| formula | symmetry | system | method | mean nearest-neighbour distance [Å] | slab thickness d between the centres of the outermost atoms [Å] | minimum distance between any two atoms [Å] |
|---|---|---|---|---|---|---|
| TiSi | Cmmm, no. 65 | (100) surface plane, 10.8 Å film | PBEsol | 2.610 | 9.106 | 2.586 |
| Cd2SSe | R3m | (11-20) surface, 4.2 Å film | PBEsol | 2.476 | 2.705 | 2.441 |
| RuCo | Cmcm, no. 63 | (001) surface plane, 7.8 Å film | PBEsol | 2.388 | 5.994 | 2.303 |
| FeB-type NiY | Pnma, no. 62 | (001) surface plane, 5.5 Å film | PBE | 2.566 | 4.130 | 2.494 |